{"formula": "FrInP2S7", "sg": "C2, monoclinic", "xc": "r²SCAN+rVV10", "CBM effective mass [m_0]": 1.80}